Simulation summary

DFT (r2SCAN) gives CsClO4 (space group P4/ncc) a shear modulus of 9 GPa and a Young's modulus of 23 GPa.

DFT (r2SCAN) gives Ca₄P₂Te (space group I4̄2d) a shear modulus of 28 GPa and a Young's modulus of 69 GPa.

DFT (r2SCAN) gives SrW2O7 (space group P1) a formation energy of -2.63 eV per atom.

DFT (r2SCAN) gives WBa₂PN₅ (space group Pnma) a density of 5.70 g/cm³, an energy above competing phases of -9 meV/atom and a cohesive energy of 5.40 eV/atom.